Computed values

carborundum (SiC) [F-43m, No. 216], 90° partial dislocation of Shockley type, Burgers vector 1/6⟨112⟩, line along ⟨110⟩, glide plane (111), core structure: glide set, with the double-period reconstruction, dipole array with cores 15 Å apart | r2SCAN (remark: not checked against measurements) | shortest Si–C bond in the Si dislocation core: 1.84 Å | d_max(Si–C) at the Si core: 2.04 Å | Si-Si bond length at the Si core: 2.34 Å